Simulation summary

Formula, Space group, System, Functional, Remark, Result
WMoSe4, P-6m2, "neutral Mo-on-W antisite, 24-atom cell, from the pure elements", MACE-MPA-0+D3(BJ) (machine-learned potential), -, energy of formation -0.4 eV
NbVO5, Cm, -, B3LYP, -, calculated largest E_g near the Fermi energy 3.479 eV; calculated energy separation between the highest filled and lowest empty states 3.479 eV
Ga4Al4P7As, P3m1, "neutral Ga-on-Al antisite (site 1 of 4), 48-atom cell, from the pure elements", MACE-MPA-0 (machine-learned potential), -, energy of formation 0.4 eV
boron arsenide, P3m1, "isolated sheet, 2-layer-thick film", DFT (LDA), doubtful, direction-averaged hole mass m_h (harmonic mean) 1.441 m0